Simulation summary

NASICON-type LiO12P3Ti2 / r2SCAN (remark: without LO-TO splitting) / top zone-centre optical mode: 1216 cm-1